DFT results

amorphous gallium zinc oxide with an atomic Ga:Zn ratio of 1:1, O atom (bonded to 3 Ga; 3.03 Å from the defect) at an O vacancy (charge 0; the missing O was bonded to 2 Ga and 1 Zn; nearest metals Ga at 1.5 Å, Ga at 1.6 Å, Zn at 2.3 Å, Zn at 3.3 Å and Ga at 3.6 Å) / r²SCAN (remark: not checked against measurements; a learned potential made the glass; with the core hole its sign may differ) / ΔE_B(O 1s, initial state) with respect to the pristine-film O average: 0.26 eV / O 1s binding energy shift without final-state effects, relative to the same atom in the absence of the defect: -0.20 eV
4H-SiC, Ga–Sc defect pair (Ga_Si–Sc_Si), 4H polytype, charge -1, spin 1/2, on the hexagonal site of Si and the quasi-cubic site of Si, about Cs symmetry, nucleus: C with 3 Si at 1.84 to 1.85 Å and 1 Ga at 1.98 Å, 3.11 Å from the atom with the most spin, mean of 2 alike / HSE / A(¹³C) principal value (smallest in magnitude): 1.21 MHz / ¹³C hyperfine tensor eigenvalue with the second-largest absolute value: 1.41 MHz / ¹³C hyperfine principal value A_zz (largest in magnitude): 11.2 MHz / core spin-polarisation contribution to the ¹³C Fermi contact term: -3.47 MHz